LDA predicts that Sn2CSe6 (space group No. 21) (remark: doubtful: it relaxed to a cell whose proportions differ from the given one's by over 8%) has a calculated band gap of 0.00 eV.
When LaIrSi3 (I4mm) is measured, the band gap is 0 eV (a metal, no gap). SCAN predicts that LaIrSi3 (space group No. 107) has a calculated band gap of 0.00 eV.